Simulation summary

CNVZr (P4/mmm) (on the lattice of ZrNbCN) was studied in DFT (PBEsol), where its bulk modulus B_0 equals 182 GPa. Within DFT (PBEsol), a 2D sheet of S₈Sn₃Zr (+1.2% biaxial strain in its plane) is found to have an E_vac − E_CBM of 6.0 eV. ordered Ba₀.₅Sr₀.₅TiO₃ (I4mm) (+4.5% uniaxial strain along [100]) was studied in rigid-ion Morse (force field) (remark: doubtful), where its E_strained − E_unstrained equals 17.32 meV/atom and its applied uniaxial stress (σ > 0 for tension) equals 9.594 GPa. Ti2TaVSi4 (Pmmm) (-1.5% uniaxial strain along [010]) was studied in WC, where its D(E) averaged from about 0.2 eV below to about 0.2 eV above E_F equals 0.563 states/eV per atom.